DFT results

compound & symmetry & case & functional & remark & result \\
\hline
HCl-assisted H2O2 oxidation of the Si-Si bond of the Si model cluster SiH(SiH3)2-SiH3 in aqueous solution & - & one-step oxidation by 1 molar preassociated etchant with 3 added explicit waters & PBE0-D3(BJ)/SMD//B3LYP-D4 & this method missed its lab check & Gibbs energy of the reactant complex relative to the separated reactants (25 °C) 32.0 kJ/mol; Gibbs energy of the transition state relative to the separated reactants (2 Si-O bonds form, Si-Si breaks, O-O breaks and H transfer, 25 °C) 127.9 kJ/mol; Gibbs energy of the product complex relative to the separated reactants (25 °C) -432.4 kJ/mol \\
gaseous HfMe(NMe2) & - & name: (dimethylamido)(methyl)hafnium & binary-encounter-Bethe (BEB) theory on Hartree-Fock orbitals with an ωB97M-V threshold & not checked against measurements; Hartree-Fock's electronic state may differ from DFT's; the spin-orbit correction may lower a closed shell slightly too much & peak total electron-impact ionization cross section 16.5 Å²; electron energy at the peak of the ionization cross section 66 eV \\
gaseous PbOCl2 & - & name: dichlorooxolead & CCSD(T)//ωB97X-D3(BJ) & not checked against measurements; not a one-electron transition, so may not be a spectrum's first strong band & anion vertical detachment energy 4.80 eV \\
rock-salt MgO & - & interstitial P atom (P_i) & r²SCAN & this charge state isn't settled & distance from the P atom to its nearest neighbour, O (charge +5) 1.53 Å; distance from the P atom to its nearest neighbour, O (charge +3) 1.62 Å; distance from the P atom to its nearest neighbour, O (charge 0) 1.56 Å; distance from the P atom to its nearest neighbour, O (charge -1) 1.63 Å \\
Si–N bond cleavage by HF together with H3O⁺ in the silicon nitride cluster model Si(NH2)2(OH)-N(SiH3)2 in aqueous solution & - & microsolvated by 3 additional H2O, c(preassociated etchant) = 1 mol/L, associative path & ωB97M-V/SMD//B3LYP-D4 & this method missed its lab check & electronic energy of the product complex relative to the separated reactants -213.7 kJ/mol \\
thermal atomic layer deposition of Ru on Ru(0001) using CpRu(CO)2Et and H2O & - & doses: 10 Pa for 2 s then 100 Pa for 10 s, with 5 s purges & a mean-field microkinetic model on rev-vdW-DF2 (worse than guessing on published processes) & this model missed its lab check; the model has no sink for the precursor's carbon, so any that stays limits growth; no growth of Ru, with solid C favoured; that may be false, as this functional puts deposition too far uphill & net Ru growth per cycle (100 °C) 0.00 atoms/nm²; net Ru growth per cycle (200 °C) 0.00 atoms/nm²; net Ru growth per cycle (300 °C) 0.00 atoms/nm² \\
amorphous In-Ga-Zn-O (In:Ga:Zn = 4:2:3) & - & O atom (bonded to 1 Ga and 2 Zn; to 1 Ga and 3 Zn without the defect; 3.10 Å from the defect) at an O vacancy holding one H (charge +1; as H on metal; the missing O was bonded to 1 In, 1 Ga and 1 Zn; nearest metals Ga at 2.0 Å, Zn at 2.0 Å, In at 2.2 Å, In at 3.2 Å and In at 3.3 Å) & r²SCAN & not checked against measurements; a learned potential made the glass; includes a lasting rearrangement of the glass; without the cell's charged background, about 0.2 eV higher per unit of positive charge; with the core hole its sign may differ & initial-state O 1s binding-energy shift (relative to its element's mean in the defect-free film) -0.17 eV; initial-state O 1s binding-energy shift (relative to the same atom without the defect) -0.42 eV \\
wurtzite ZnO with Na on 4.17% of the cation sites and Al on 4.17% of the cation sites & - & stress-free, one quasi-random Zn44Na2Al2O48 cell, single domain & GGA-PBEsol & not checked against measurements & piezoelectric constant e33 1.21 C/m²; piezoelectric constant e31 -0.61 C/m²; piezoelectric constant e15 -0.48 C/m²; piezoelectric constant e31,f of a clamped film -1.23 C/m² \\
wurtzite ZnO & P63mc, hexagonal & H–Li complex (H_i–Li_Zn), charge 0, C3v symmetry, local vibrational mode: the 3rd highest of 5, shared by the defect's Li and H, 2-fold degenerate & r²SCAN & its lab check passed, but had no case like this; may lie within the host's longitudinal optical band & isotope shift of the harmonic wavenumber (⁶Li in place of ⁷Li at the defect's Li) 19.6 cm-1 \\
bare α-quartz SiO2(0001), closed by siloxane bridges & - & reaction Hf(NEtMe)4 → Hf(NEtMe)3* + NEtMe* (dissociative adsorption), 1.44 nm² surface cell & r²SCAN+rVV10 & may be largely strain & length of the new Hf-O bond in the product 2.01 Å; length of the new N-Si bond in the product 1.71 Å \\
elementary step SiI3CH3* → CH3* + SiI3* on Si-terminated PtSi(011) (b < a < c setting) & - & - & harmonic transition-state theory on RPBE//rev-vdW-DF2 & only an estimate, as no saddle converged; further bonds break past the saddle & log10 of the reaction probability per collision from the gas (300 °C) -18.4 \\
a free-standing (100) film of 8 cation layers cut from tetragonal (P42/nmc) HfO2 & - & indexed on a 3.6 × 3.6 × 5.2 Å cell, at -1.5% biaxial strain, bare & HSE06 on r²SCAN+rVV10 geometries & not checked against measurements & energy of the equally strained crystal that it was cut from relative to the bulk monoclinic (P21/c) phase without strain 172.8 meV per cation \\
Si(100)-(2×1), with one Cl on each dimer atom & - & F atom (in C2HF3O2; bonded to C; one of 3 alike) of reacted CF3COOH (inserted into a surface Si-Si bond), coverage 0.85 per nm² & PBEsol ΔSCF on r²SCAN+rVV10 geometries & not checked against measurements; other products may be lower & core-level F 1s binding-energy shift (relative to F bonded to C in gaseous CF3COOH) -1.47 eV \\
amorphous In-Ga-Zn oxide (In:Ga:Zn = 2:1:2) & - & Zn atom (neighbours O at 1.97, 1.99 and 1.99 Å; H at 1.86 Å; nearest metal Ga at 2.57 Å; 1.86 Å from the defect) at an O vacancy holding one H (charge 0; as H on metal; the missing O was bonded to 2 In and 2 Zn; nearest metals Zn at 1.9 Å, In at 2.1 Å, In at 2.3 Å, Zn at 2.4 Å and Ga at 2.7 Å) & HSE06 on r²SCAN geometries & a learned potential made the glass; it may ionize in a larger cell; this form is never the stable one in HSE06 & net s spin on the atom (in its PAW sphere) 0.008 electrons; net p spin on the atom (in its PAW sphere) 0.027 electrons; net d spin on the atom (in its PAW sphere) 0.025 electrons \\
nitrogen vacancy (V_N) in the vicinity of the Si4O5N2/Si(001) interface & - & layer: amorphous Si4O5N2, distance from interface 2: 1.0 Å, bonded atoms: 3 Si & HSE & one site in one model; the defect moves or rebonds away from this site & net spin moment (charge state +1) 0.00 μB; shortest distance across the vacancy, Si-Si (charge state +1) 2.85 Å \\
gas-phase reaction Ru(hfac)2 + H2O → Ru(OH)(hfac) + Hhfac & - & hfac: hexafluoroacetylacetonato & r²SCAN-D4//PBE0-D3(BJ) & not checked against measurements; a ground state's spin is unsure & reaction enthalpy at 298 K 175.1 kJ/mol \\
Rh(111) (clean surface) & - & surface Rh atom (bonded to 9 Rh, and to N of the adsorbate; 0.3 Å above the adsorbate-free surface's top heavy atom; one of 3 alike) beside intact adsorbed ZrCp(NMe2)3, surface coverage 1.01 nm⁻² & r²SCAN+rVV10 & - & shortest bond length Rh-Rh 2.67 Å; longest bond length Rh-Rh 2.84 Å; bond length Rh-N (to the adsorbate) 2.14 Å \\
gaseous chlorodimethylaluminium (AlMe2Cl) & - & Cl atom (bonded to Al), isolated gas-phase molecule & r²SCAN on r²SCAN+rVV10 geometries & - & Bader charge of Cl (ground state) -0.83 e; Bader charge of Cl (with the core hole, counting its charge) 0.03 e \\
[TiF2(H2O)4]+ + F- = [TiF3(H2O)3] + H2O (aqueous) & - & - & LC-ωPBE-D3(BJ)/SMD//B3LYP-D4 with no outer waters & the same calculation in ωB97M-V/SMD missed its lab check; the method's mean absolute error on like measurements is 8.8 log units & log10 of the binding constant at 25 °C 15.8 \\
AgO & P42/mmc, tetragonal & r2SCAN-optimized geometry & LAK + Boltzmann transport with a constant mean free path & the same calculation in r2SCAN missed its lab check & apparent carrier density from the size of the mean Hall coefficient at 295 K 6.55 ×10²² cm⁻³; Hall mobility at 295 K per nm of mean free path 0.533 cm²/(V s) \\
F on O's site in amorphous In-Ga-Zn oxide (In:Ga:Zn = 1:3:6) & - & - & HISS & a learned potential made the glass; not checked against measurements; some of its traps are shallow in r2SCAN, and may ionise in a larger cell & standard deviation over sites of the transition level (+1/-1) 0.20 eV \\
amorphous Ga-Zn oxide (Ga:Zn = 5:1) & - & Zn atom (bonded to 4 O; to 5 O without the defect; 2.74 Å from the defect) at an O vacancy holding one H (charge -1; as H on metal; the missing O was bonded to 3 Ga; nearest metals Ga at 1.3 Å, Ga at 2.0 Å, Ga at 2.4 Å, Ga at 3.0 Å and Ga at 3.5 Å) & LAK on r²SCAN geometries & such values missed their lab check; a learned potential made the glass; metals trap two of the electrons, and in HSE06 such forms are almost never as stable as charge +1 & quadrupole coupling C_Q of ⁶⁷Zn -25.0 MHz \\
aqueous cleavage of the Si-N bond of Si(OH)2-NH in the ring Si(OH)2NH(SiH2NH) (a cluster model of silicon nitride) by HF with H3O⁺ & - & microsolvated by 3 additional H2O, c(preassociated etchant) = 1 mol/L, associative path & B3LYP-D4/C-PCM & this method missed its lab check; ωB97M-V's Si-N barriers are far below those from measured etch rates & Gibbs energy rise at 25 °C (between the two points that set ωB97M-V's barrier) 4.8 kJ/mol \\
a-InZnO (In:Zn = 5:1) & - & O atom (bonded to 3 In and 1 Zn; 2.89 Å from the defect) at an O vacancy holding one H (charge -1; as H on metal; the missing O was bonded to 3 In; nearest metals In at 1.9 Å, In at 2.0 Å, In at 2.4 Å, In at 2.7 Å and Zn at 4.0 Å) & r²SCAN & not checked against measurements; a learned potential made the glass; the structure isn't a minimum in HSE06; it may ionize in a larger cell; metals trap two of the electrons, and in HSE06 such forms are almost never as stable as charge +1; without the cell's charged background, about 0.2 eV higher per unit of positive charge; with the core hole its sign may differ & initial-state O 1s binding-energy shift (relative to its element's mean in the defect-free film) -0.36 eV; initial-state O 1s binding-energy shift (relative to the same atom without the defect) -0.10 eV \\
monoclinic HfO2 (P21/c) alloyed with Ge at 25% of the metal sites & - & relaxed lattice parameters and positions (zero stress), one Hf24Ge8O64 SQS, no configurational averaging & LDA & not checked against measurements; the monoclinic phase is strongly distorted & shortest edge of the pseudocubic cell 4.961 Å; middle edge of the pseudocubic cell 4.974 Å; longest edge of the pseudocubic cell 5.278 Å \\
the aqueous cleavage of the Si-F bond of Si(OH)3-F by water (helped by NH4⁺) & - & 3 further explicit waters, etchant at 1 mol/L, associative path & ωB97M-V/C-PCM//B3LYP-D4 & this method missed its lab check; the change with temperature is unreliable & log10 of the Eyring rate per bond in s⁻¹ (80 °C, 1 mol/L of etchant) -1.5 \\
Si3N4 & - & Si knock-on, structure: β-Si3N4, coordination: 4 N, cell: 182 atoms, temperature: 0 K, knock-on direction: [-0.9 -0.1 1 -0.09], angle from direction to a bonded neighbor: 56°, impact parameter: 1.3 Å to N 3.0 Å ahead & r²SCAN molecular dynamics & - & farthest excursion of the struck atom (after a recoil of 11.9 eV) 1.18 Å; farthest excursion of the struck atom (after a recoil of 14.3 eV) 1.41 Å; farthest excursion of the struck atom (after a recoil of 17.2 eV) 1.69 Å; farthest excursion of the struck atom (after a recoil of 20.6 eV) 2.02 Å; farthest excursion of the struck atom (after a recoil of 24.8 eV) 2.45 Å; farthest excursion of the struck atom (after a recoil of 29.7 eV) 2.80 Å \\
clean Ga-adatom GaN(0001)-(2×2) surface & - & reaction GaCH3(g) → GaCH3* (adsorption of a growth species), 1.05 nm² surface cell & r²SCAN+rVV10 & not checked against measurements & adsorption energy (negative if bound) -2.83 eV \\
anatase TiO2 & I41/amd, tetragonal & Ir-on-Ti substitution (Ir_Ti) & r²SCAN & the spin is unsure & unpaired electrons (charge -1) 0.0; local moment on the Ir atom (charge +4, in its PAW sphere) 0.41 μB; local moment on the Ir atom (charge +3, in its PAW sphere) 0.97 μB; local moment on the Ir atom (charge +2, in its PAW sphere) 1.52 μB; local moment on the Ir atom (charge +1, in its PAW sphere) 1.13 μB; local moment on the Ir atom (charge 0, in its PAW sphere) 0.65 μB \\
gas-phase ion-pair formation e⁻ + InMe(acac) → In(acac)⁺ + CH3⁻ + e⁻ & - & acac: acetylacetonato & r²SCAN-D4//ωB97X-D3(BJ) & not checked against measurements & thermochemical threshold energy at 0 K 8.70 eV \\
gas-phase reaction CdBr → Cd + Br & - & - & a collision-limit estimate on ωB97M-V//PBE0-D3(BJ) & not checked against measurements & log10 of an upper bound on the high-pressure rate constant in s⁻¹ (200 °C) -2.4; log10 of an upper bound on the high-pressure rate constant in s⁻¹ (300 °C) 0.4; log10 of an upper bound on the high-pressure rate constant in s⁻¹ (400 °C) 2.4 \\
MoO3(ads) on Mo(111) & - & - & optB88-vdW//rev-vdW-DF2 & the same calculation in rev-vdW-DF2 missed its lab check on binding energies & harmonic free energy of adsorption at 10 Pa (200 °C) -6.35 eV; harmonic free energy of adsorption at 10 Pa (300 °C) -6.06 eV; harmonic free energy of adsorption at 10 Pa (400 °C) -5.78 eV \\